C4Si3Ta (P3m1), B(C) (site 3 of 4), substituted fraction x = 1/16 by optB88-vdW (remark: doubtful: the average over energy may be far from the value at the Fermi level itself, and can even change the other way) => density of states within about 0.4 eV of the Fermi energy 0.228 states/eV per atom
SnV4W4 (Imm2) by PBEsol => density of states within about 0.4 eV of the Fermi energy 0.906 states/eV per atom, energy of mixing ΔE_mix (reference states: V8Sn and W8Sn, both in space group I4/mmm) -21.99 meV/atom
NbO (Pm-3m) by N12 => density of states within about 0.4 eV of the Fermi energy 0.411 states/eV per atom
Cu8Ni4Sr (I4/mmm) by MS-B86bl => density of states within about 0.4 eV of the Fermi energy 0.631 states/eV per atom
AsCu3S4 (P-43m) by HISS (remark: doubtful: the average over energy may be far from the value at the Fermi level itself, and can even change the other way) => density of states within about 0.4 eV of the Fermi energy 0.029 states/eV per atom
CaLaRu2Sn2 (P4mm), Ga(Sn) (site 2 of 2), substituted fraction x = 1/8 by OFR2 => density of states within about 0.4 eV of the Fermi energy 0.536 states/eV per atom
Ca2Cu3Ga (P63/mmc) by HISS => density of states within about 0.4 eV of the Fermi energy 0.308 states/eV per atom
A15 SnTa3, Bi(Sn), x_Bi = 25% by LDA => density of states within about 0.4 eV of the Fermi energy 0.943 states/eV per atom